1. In-Ga-Zn oxide (amorphous, 2:1:1 metal atomic ratio), In atom (bonded to 6 O; 2.91 Å from the defect) at interstitial H (charge +1; as a hydroxyl; nearest metals Zn at 2.4 Å, In at 2.6 Å, Zn at 2.6 Å, Ga at 2.7 Å and In at 2.8 Å): HSE06 on r²SCAN geometries (remark: such values missed their lab check, which had only other elements; a learned potential made the glass; includes a lasting rearrangement of the glass) ¹¹⁵In nuclear quadrupole coupling constant (C_Q) 266 MHz